Simulation summary

- zincblende SZn (#216), Va_S–Ag_Zn pair, most stable geometry for each charge state: DFT-HSE06 (remark: not checked against measurements) CTL (+1/-1) referenced to the valence band edge, cell volume changed hydrostatically by -1.5% 1.611 eV, CTL (+1/-1) referenced to the valence band edge, cell volume changed hydrostatically by +1.5% 1.928 eV, ε(+1/-1) − E_VBM at -2% (001) biaxial strain, lowest-energy orientation 1.544 eV, ε(+1/-1) − E_VBM at +2% (001) biaxial strain, lowest-energy orientation 1.852 eV, (+1/-1) charge transition level above the VBM at -1% strain under uniaxial stress along [110], most favorable defect orientation 1.692 eV, (+1/-1) charge transition level above the VBM at +1% strain under uniaxial stress along [110], most favorable defect orientation 1.796 eV
- Al2Lu (Fd-3m), interstitial N next to a vacancy of Lu: DFT-r2SCAN ΔV_rel, 192-site supercell 4.3 Å^3, distance from the point-defect atom to the closest aluminum atom 1.89 Å, N defect to vacant-site-center distance 1.85 Å
- Ru (#194), (0001) cleavage through a layer of substitutional Al on Ru sites, Γ_Al = 5.26 nm⁻² (1 per 3 primitive 2D cells), cell charge q = 0, cleaved between atomic planes spaced by 2.13 Å: r2SCAN+rVV10 on r2SCAN geometries (remark: the same calculation in r2SCAN missed its lab check) change in relaxed cleavage energy per aluminum atom (energy of segregation from the crystal to the cleaved surface, negative means embrittlement) -1.15 eV, change in relaxed work of separation ΔW_sep/W_sep,0 relative to the pure crystal -14.8 %
- (101)-oriented alpha-cristobalite SiO2 with a silanol number of 4.9 OH/nm2 (all single silanols), reaction O-Al(NMe2)2* + NH3 → O-Al(NH2)(NMe2)* + HNMe2 (co-reactant's ligand exchange; following O-H* + Al(NMe2)3 → O-Al(NMe2)2* + HNMe2; the grafted Al is bonded to one O and one OH of the surface), A_cell = 1.63 nm²: r2SCAN+rVV10 (remark: not checked against measurements; includes a rearrangement of the surface) reactant adsorption energy (negative if bound) -0.92 eV
- reaction Rh(acac)(cod)* + O* → Rh(CH3C(O)CHC(CH2)O)(cod)* + OH* on Rh(111) precovered with 5.1 O per nm², 1.57 nm² cell, acac: acetylacetonate, cod: 1,5-cyclooctadiene: harmonic transition-state theory on optB88-vdW//rev-vdW-DF2 (remark: the same calculation in rev-vdW-DF2 missed its lab check on clean surfaces' barriers; may be too fast, as any rise to the separated fragments isn't counted) 200 °C forward rate constant per site at unit coverages, log10(k/s⁻¹) 6.2, 300 °C forward rate constant per site at unit coverages, log10(k/s⁻¹) 7.4, 400 °C forward rate constant per site at unit coverages, log10(k/s⁻¹) 8.2
- pristine cobalt (0001) substrate, N atom (bonded to 3 H, and to Co of the surface) of intact adsorbed NH3, surface coverage 1.19 nm⁻²: PBEsol ΔSCF on r2SCAN+rVV10 geometries binding energy of the N 1s photoemission line (zero at the Fermi level, calibrated using one measured line) 399.93 eV
- reaction CO* → C* + O* on Al/Co-terminated CoAl(110) precovered with 6.6 AlCl per nm², slab cell with a surface area of 0.91 nm²: harmonic transition-state theory on r2SCAN+rVV10//rev-vdW-DF2 (remark: the same calculation in rev-vdW-DF2 missed its lab check on clean surfaces' barriers; any barrier to entering the layer is left out; the slab's lower magnetic state isn't used) common logarithm of the reaction probability per surface collision from the gas phase at 300 °C, layer blocking not included -1.5
- gaseous NMe, name: methylnitrogen: G0W0@ωB97X-D3(BJ)//ωB97X-D3(BJ) (remark: not checked against measurements) BE of occupied level 7 (levels counted from the highest, degeneracies grouped) 21.5 eV, BE of occupied level 8 (levels counted from the highest, degeneracies grouped) 26.4 eV, BE of occupied level 9 (levels counted from the highest, degeneracies grouped) 28.2 eV
- amorphous oxide of In and Zn in the atomic ratio 1:3, O atom (bonded to 1 In and 3 Zn; 3.09 Å from the defect) at two interstitial H from a split H2 (charge 0; as one H on metal and a hydroxyl; the metals nearest to either H are Zn at 1.6 Å, Zn at 1.7 Å, Zn at 2.5 Å, Zn at 2.5 Å and In at 2.7 Å): HSE06 on r2SCAN geometries (remark: such values missed their lab check; a learned potential made the glass; includes a lasting rearrangement of the glass) ¹⁷O quadrupolar coupling constant C_Q -2.28 MHz
- bare α-Al2O3(0001), N atom (bonded to 2 C and Zr) of intact adsorbed ZrCp(NMe2)3, coverage 0.73 per nm²: HSE06 ΔSCF on r2SCAN+rVV10 geometries (remark: not checked against measurements; partly dissociated, with a bond stretched by over 18%; at best metastable, as a reacted form is lower) nitrogen 1s core-level binding-energy shift relative to gas-phase CpZr(NMe2)3 N bonded to 2 C and Zr, averaged over 3 atoms 0.07 eV
- clean RuAl(110) slab, Ru atom (bonded to 4 C, and to 2 Ru and 2 Al of the surface) of intact adsorbed (benzene)(1,3-cyclohexadiene)ruthenium, surface coverage 1.00 nm⁻²: r2SCAN+rVV10 (remark: partly dissociated, with a bond stretched by over 18%; at best metastable, as a reacted form is lower) min. Ru-C bond distance 2.15 Å, longest Ru–C bond length 2.23 Å, shortest bond length Ru-Ru (to the surface) 2.35 Å, longest bond length Ru-Ru (to the surface) 3.02 Å, smallest r(Ru–Al) to a substrate atom 2.55 Å, longest Ru–Al bond length to the surface 2.58 Å
- CoF2(110) surface, reaction CoCl* + F* + SiCl4(g) → CoCl2* + SiFCl3(g) at a top Co atom (originally bonded to 5 F), 1.25 nm² slab cell: HSE06-D3(BJ)//r2SCAN+rVV10 (remark: not checked against measurements; a structure isn't fully relaxed) ΔE_uptake of the ligand -0.76 eV
- N2OSi2 (#36), sinoite, axes with c < b < a, shearing (001) in [110], with the rest of the stress tensor relaxed: DFT-r2SCAN small-strain shear modulus 76 GPa
- short-circuited W(110)/Pca2_1-ZrO2(001)/W(110) heterostructure, 8 cation planes thick, bcc W strained to fit the film, abrupt single-domain model, polarization counted from cubic fluorite, with 1/2 O removed and 1/2 F added for each outermost cation at its top interface, polarized toward the top interface, planes counted from the interface that the polarization points away from: r2SCAN+rVV10 (remark: not checked against measurements) mean QTAIM charge of the cations in cation plane 1 2.45 e, mean QTAIM charge of the cations in cation plane 2 2.68 e, mean QTAIM charge of the cations in cation plane 3 2.68 e, mean QTAIM charge of the cations in cation plane 4 2.68 e, mean QTAIM charge of the cations in cation plane 5 2.68 e, mean QTAIM charge of the cations in cation plane 6 2.68 e
- amorphous In-Ga-Zn oxide (In:Ga:Zn = 1:1:2), In atom (bonded to 5 O; 3.59 Å from the defect) at an O vacancy (charge +2; the missing O was bonded to 1 In and 2 Ga; nearest metals Ga at 1.8 Å, In at 2.4 Å, Ga at 2.7 Å, Ga at 3.2 Å and In at 3.6 Å): DFT-r2SCAN (remark: such values missed their lab check, which had only other elements; a learned potential made the glass) ¹¹⁵In quadrupole coupling C_Q (eQV_zz/h) 157 MHz, electric-field-gradient (EFG) asymmetry η 0.89
- W (#229), random distribution of Ge on the W sublattice, c = 6.0/100 per lattice site: r2SCAN on PBEsol geometries rough proportion of the projected density of states (PDOS) at the Fermi energy due to tungsten 98 %, rough proportion of the projected density of states (PDOS) at the Fermi energy due to germanium 2 %
- amorphous oxide of In and Zn in the atomic ratio 5:1, In atom (bonded to 6 O at 2.12 to 2.40 Å), pristine, quenched model 7: HSE06 on r2SCAN geometries (remark: such values missed their lab check, which had only other elements; a learned potential made the glass; the sign means little, as η is near 1) ¹¹⁵In quadrupole coupling C_Q (eQV_zz/h) 232 MHz
- H loss from SiH2Cl2* to give SiHCl2* and H* on the Si-terminated (112) facet of tetragonal-phase WSi2 already carrying 14.5 O adatoms per nm², slab cell with a surface area of 1.24 nm²: harmonic transition-state theory on r2SCAN+rVV10//rev-vdW-DF2 (remark: the same calculation in rev-vdW-DF2 missed its lab check on clean surfaces' barriers; the surface itself rearranges; it may split as it lands; the layer has a lower arrangement that the search missed; the barrier may be too high, as the path starts above the reactants' lowest state; the layer rearranges into a higher form than its reference, and a lower one may exist; may include a further rebuilding of the surface) log10 kf(200 °C) in s⁻¹ -16.8, log10 kf(300 °C) in s⁻¹ -11.7, log10 kf(400 °C) in s⁻¹ -8.1
- amorphous oxide of In and Zn in the atomic ratio 2:1, O atom (neighbours Zn at 2.01 Å (which has 4 O), In at 2.03 Å (4 O), In at 2.17 Å (6 O), In at 2.23 Å (6 O); 3.92 Å from the defect) at an O vacancy (charge +2; the missing O was bonded to 3 In and 1 Zn; nearest metals In at 2.3 Å, Zn at 2.4 Å, In at 2.7 Å, In at 2.8 Å and In at 3.0 Å): LAK ΔSCF on r2SCAN geometries (remark: not checked against measurements; a learned potential made the glass; includes a lasting rearrangement of the glass; without the cell's charged background, about 0.2 eV higher per unit of positive charge) O 1s chemical shift in binding energy, referenced to the average of all O sites in the defect-free film 0.71 eV
- diamond (C), Va_C–Al_C pair, charge -1, spin 1, about D3d symmetry, nucleus: C with 4 C at 1.52 to 1.55 Å, 1.52 Å from the atom with the most spin, mean of 6 alike: r2SCAN on HSE06 geometries N↑ − N↓ in the atom's Voronoi cell -0.003 electrons
- the reaction TaCp(NH)(CO)2* → TaCp(CO)2* + NH* on N-terminated ε-TaN(10-11): harmonic transition-state theory on optB88-vdW//rev-vdW-DF2 (remark: the same calculation in rev-vdW-DF2 missed its lab check on barriers; a pose with a barely broken bond is lower; the barrier may be far too high, as the path may not begin at the reactant's lowest pose; only an estimate, as no saddle converged) 300 °C reverse rate constant per site at unit coverages, log10(k/s⁻¹) 4.0
- amorphous InGaZnO4 of low density (5.53 g/cm³), In atom (neighbours O at 2.07, 2.13, 2.13, 2.14 and 2.20 Å; nearest metal In at 3.21 Å; 2.72 Å from the defect) at an O vacancy with one H 2.6 Å away (charge 0; as H on metal; the missing O was bonded to 4 In; the metals nearest to the vacant site are In at 2.1 Å, In at 2.2 Å, In at 2.6 Å, In at 2.7 Å and Ga at 3.6 Å): HSE06 on r2SCAN geometries (remark: a learned potential made the glass; this form is never the stable one in HSE06) site-projected s spin magnetisation (PAW sphere) -0.001 electrons, p component of the local spin magnetization in the PAW sphere -0.001 electrons, local d spin magnetization in the PAW sphere 0.000 electrons
- zincblende SeZn, H_i–In_Zn pair, defect charge of 0: DFT-r2SCAN q_Bader(Se) averaged over 3 atoms 2.7 Å from the defect center -0.81 e, q_Bader(Zn) averaged over 3 atoms 2.9 Å from the defect center 0.83 e, q_Bader(Se) averaged over 3 atoms 3.5 Å from the defect center -0.79 e, net Bader charge of one selenium atom located 3.7 Å from the centre of the defect -0.81 e, q_Bader(Zn) averaged over 4 atoms 4.4 Å from the defect center 0.80 e, q_Bader(Se) averaged over 2 atoms 4.7 Å from the defect center -0.80 e
- interstitial O near the SiO2/Si0.5Ge0.5(001) interface, with Si0.5Ge0.5 strained to match Si, 0.1 Å into the Si0.5Ge0.5 from interface 1, bonded to 2 Si at charge 0, bonded to 2 Si at charge -2, Fermi level at the VBM of Si0.5Ge0.5, against O2 molecules: DFT-HSE06 (remark: one site in one model; its rebonding leaves an atom further out short of a bond; not checked against measurements) formation energy for a defect charge of -1 -0.77 eV, formation energy for a defect charge of -2 -0.34 eV